{"formula": "bare Si(100), with buckled dimers (p(2×2)) versus amorphous Si2N2O with 1.7 NH2, 3.4 OH and 3.4 NH per nm²", "case": "initial uptake of (tert-butyl)phosphine with no inhibitor, precursor supplied at 10 Pa", "xc": "transition-state theory on r2SCAN+rVV10 (no better than guessing on published processes)", "remark": "this method missed its lab check on sticking probabilities; first steps on ideal surfaces, not a film's selectivity; one patch of a glass that a learned potential made; the limits are for a further step that takes 1 s or no time; the slab has a lower form; this approach missed its lab check on selectivity; uptake on bare Si may be too low", "lower limit of log10 of the uptake rate on bare Si over that on Si2N2O (500 °C)": 10.6, "lower limit of log10 of the uptake rate on bare Si over that on Si2N2O (600 °C)": 8.6, "upper limit of log10 of the uptake rate on bare Si over that on Si2N2O (500 °C)": 15.4, "upper limit of log10 of the uptake rate on bare Si over that on Si2N2O (600 °C)": 15.3}